Simulation summary

Task: estimate the r2SCAN result for an O vacancy in amorphous In-Ga-Zn oxide (In:Ga:Zn = 10:1:1) (177-atom sample no. 5) (remark: a learned potential made the glass; not checked against measurements).
Answer: long-range migration barrier from the deepest site (charge +2) 1.29 eV

Q: What does DD-PBE0 give for interstitial H in amorphous In-Zn oxide (In:Zn = 2:1) (168-atom sample no. 5) (remark: a learned potential made the glass; the activation energy is too high, to judge by measurements)?
A: The long-range migration barrier from the deepest site (charge +1) is 1.38 eV.

Task: estimate the DD-PBE0 result for vacant O site in amorphous InGaZnO4 (270 K/ps quench) (structure 2, 168 atoms per cell) (remark: a learned potential made the glass; not checked against measurements; corrected for the glass's own relaxation).
Answer: long-range migration barrier from the deepest site (charge +2) 1.71 eV

Task: estimate the DD-PBE0 result for a-In-Ga-O (In:Ga = 2:1) containing an H_i defect (structure 4, 180 atoms per cell) (remark: a learned potential made the glass; the activation energy is too high, to judge by measurements).
Answer: long-range migration barrier from the deepest site (charge +1) 1.28 eV

Task: estimate the HISS result for a-In-Ga-O (In:Ga = 1:5) containing an H_i defect (structure 8, 180 atoms per cell) (remark: a learned potential made the glass; the activation energy is too high, to judge by measurements).
Answer: long-range migration barrier from the deepest site (charge +1) 1.26 eV

Task: estimate the HSE06 result for H_i in a-In-Ga-Zn-O (In:Ga:Zn = 3:1:1) (mean over samples) (remark: a learned potential made the glass; the activation energy is too high, to judge by measurements).
Answer: long-range migration barrier from the deepest site (charge +1) 1.37 eV

Q: What does HSE06 (relaxed in HSE06) give for missing oxygen atom in amorphous In-Ga-Zn oxide with In, Ga and Zn in the atomic ratio 4:2:3 (structure 3, 168 atoms per cell) (remark: a learned potential made the glass; not checked against measurements; corrected for the glass's own relaxation)?
A: The long-range migration barrier from the deepest site (charge +2) is 1.63 eV.

Q: What does HSE06 (relaxed in HSE06) give for a-In-Zn-O (In:Zn = 1:1) containing an H_i defect (structure 4, 162 atoms per cell) (remark: a learned potential made the glass; the activation energy is too high, to judge by measurements; corrected for the glass's own relaxation)?
A: The long-range migration barrier from the deepest site (charge +1) is 1.46 eV.

Q: What does r2SCAN give for oxygen vacancy (V_O) in amorphous indium zinc oxide with In:Zn = 1:2 (structure 7, 156 atoms per cell) (remark: a learned potential made the glass; not checked against measurements)?
A: The long-range migration barrier from the deepest site (charge +2) is 1.11 eV.

Q: What does HSE06 (relaxed in HSE06) give for oxygen vacancy (V_O) in amorphous indium gallium oxide with In:Ga = 3:1 (structure 1, 180 atoms per cell) (remark: a learned potential made the glass; not checked against measurements)?
A: The long-range migration barrier from the deepest site (charge +2) is 1.28 eV.

Task: estimate the DD-PBE0 result for oxygen vacancy (V_O) in amorphous gallium zinc oxide with Ga:Zn = 5:1 (structure 8, 174 atoms per cell) (remark: a learned potential made the glass; not checked against measurements).
Answer: long-range migration barrier from the deepest site (charge +2) 1.80 eV

Q: What does HSE06 (relaxed in HSE06) give for missing oxygen atom in amorphous In-Ga-Zn oxide with In, Ga and Zn in the atomic ratio 4:1:1 (structure 5, 174 atoms per cell) (remark: a learned potential made the glass; not checked against measurements; the highest saddle's energy is only estimated; a lower path may be missing)?
A: The long-range migration barrier from the deepest site (charge +2) is 1.64 eV.